Calculated properties

amorphous In-Ga-Zn oxide (In:Ga:Zn = 2:3:1), O atom (bonded to 1 In, 2 Ga and 1 Zn; 2.61 Å from the defect) at an O vacancy holding one H (charge +1; as H on metal; the missing O was bonded to 2 In, 1 Ga and 1 Zn; nearest metals Ga at 2.1 Å, In at 2.2 Å, Zn at 2.3 Å, In at 2.9 Å and Ga at 3.5 Å) by DFT-r2SCAN (remark: such values missed their lab check; a learned potential made the glass) → quadrupole coupling C_Q of ¹⁷O -2.67 MHz, field-gradient asymmetry η 0.43
amorphous Ga-Zn mixed oxide with a molar Ga-to-Zn ratio of 1:1, Zn atom (bonded to 4 O at 1.94 to 2.01 Å) (the higher in coupling of 2 such), quenched structure 8, no defects by HSE06 on r2SCAN geometries (remark: such values missed their lab check; a learned potential made the glass) → quadrupole coupling C_Q of ⁶⁷Zn -8.6 MHz
bare α-Al2O3 (0001) substrate, surface Al atom (bonded to 5 O; 0.7 Å below the adsorbate-free surface's top heavy atom) beside reacted SiCl2 (split into Si (on O) and 2 × Cl (on Al)), coverage = 0.73/nm2 by PBEsol ΔSCF on r2SCAN+rVV10 geometries (remark: its lab check passed, but had no case like this; its calibration, in a metal, may not carry over; other products may be lower) → core-level Al 2p3/2 binding energy (from the vacuum level of the adsorbate-free surface, calibrated to one measured line) 78.56 eV
thermal atomic layer deposition of CoSi on the Co/Si-terminated CoSi(100) surface using sequential cobaltocene, SiHCl3 and H2 pulses, doses: 10 Pa for 2 s then 100 Pa for 10 s then 100 Pa for 10 s, with 5 s purges by a mean-field microkinetic model on rev-vdW-DF2 (worse than guessing on published processes) (remark: this model missed its lab check; growth from the precursor alone may be false; the model has no sink for the precursor's carbon, so any that stays limits growth; some by-products' volatility is assumed; the precursor may go on decomposing, so the real window may end far lower; the film may be impure) → lowest temperature of the ALD window (scanned from 50 to 400 °C) 350 °C
Ru (elemental ruthenium) (space group P6_3/mmc), randomly distributed substitutional Ge on Ru sites, 6.2 defects per 100 lattice sites by DFT-PBEsol → root-mean-square displacement of the atoms from their lattice sites 0.04 Å, largest principal strain against the perfect crystal at equal volume (in any cell, uncertain by up to 2 points) 0.3 %
Al (aluminium) (space group Fm-3m), vacancy-mediated Li diffusion, substituting for Al, as a complex with a vacant Al site by PBEsol on r2SCAN geometries (remark: the same calculation in r2SCAN missed its lab check on differences between solutes) → activation energy of diffusion with equilibrium vacancies 1.40 eV, activation energy of diffusion at a fixed vacancy concentration 0.70 eV
amorphous In-Ga mixed oxide with a molar In-to-Ga ratio of 1:1, O atom (bonded to 2 In and 1 Ga; 2.93 Å from the defect) at interstitial H (charge -1; as H on metal; nearest metals Ga at 1.7 Å, In at 1.8 Å, Ga at 2.7 Å, In at 3.1 Å and Ga at 3.3 Å) by LAK on r2SCAN geometries (remark: such values missed their lab check; a learned potential made the glass; usually not the lowest form at this charge; includes a lasting rearrangement of the glass) → quadrupole coupling C_Q of ¹⁷O 5.50 MHz
the gas-phase protolysis Pt(MeCp)(CH3)3 + HBr → Pt(CH3)3Br + MeCpH, MeCpH: 1-methylcyclopentadiene by PBE0-D3(BJ)//ωB97X-D3(BJ) (remark: the same calculation in ωB97M-V missed its lab check on activation energies) → activation enthalpy at 298 K (from separated reactants, singlet path) 56.1 kJ/mol
elementary step TiBr4* → TiBr3* + Br* on Al3Ti(110) (Al termination) with C2H5 pre-adsorbed at 5.7 per nm², in-plane cell area 1.4 nm² by harmonic transition-state theory on optB88-vdW//rev-vdW-DF2 (remark: the same calculation in rev-vdW-DF2 missed its lab check on clean surfaces' barriers; the barrier may be too high, as the path starts above the reactants' lowest state; the program warned about an electronic state; the layer rearranges into a higher form than its reference, and a lower one may exist; only an estimate, as no saddle converged; may be too fast, as any rise to the separated fragments isn't counted) → log10 of the forward rate constant in s⁻¹ (200 °C) 0.1, log10 of the forward rate constant in s⁻¹ (300 °C) 2.3, log10 of the forward rate constant in s⁻¹ (400 °C) 3.8, log10 of the reaction probability per collision from the gas (300 °C, if the layer doesn't block it) -10.0
bare Co(0001), ordered monolayer of the carboxylic acid C13H23F3O2 (R-COOH → RCOO* + ½ H2, R = 12,12,12-trifluorododecyl), 3.81 molecules per nm², 1 per cell by rev-vdW-DF2 (remark: this kind of calculation missed its lab check; such tilts were far too large) → tilt of the tails from the surface normal 46 degrees
the product complex of the gas-phase ligand exchange Co(Me-amd)2 + SiH2Cl2 → Co(Me-amd)Cl + SiH2ClN(C(CH3)(NCH3))(CH3), quartet; Me-amd: N,N'-dimethylacetamidinate by ωB97X-D3(BJ) → Co-N distance (bond that the reaction breaks) 2.04 Å, Co-N Mayer bond order (bond that the reaction breaks) 0.46, Si-Cl distance (bond that the reaction breaks) 2.82 Å, Si-Cl Mayer bond order (bond that the reaction breaks) 0.27, Co-Cl distance (bond that the reaction forms) 2.27 Å, Co-Cl Mayer bond order (bond that the reaction forms) 0.69
amorphous In-Ga-Zn oxide (In:Ga:Zn = 1:1:4), O atom (bonded to 4 Zn; 2.99 Å from the defect) at an O vacancy with one H 4.2 Å away (charge -1; as H on metal; the missing O was bonded to 4 Zn; the metals nearest to the vacant site are Zn at 1.5 Å, Zn at 1.7 Å, In at 2.1 Å, Zn at 2.7 Å and Zn at 3.3 Å) by LAK on r2SCAN geometries (remark: such values missed their lab check; a learned potential made the glass; it may ionize in a larger cell; metals trap two of the electrons, and in HSE06 such forms are almost never as stable as charge +1) → quadrupole coupling C_Q of ¹⁷O -2.14 MHz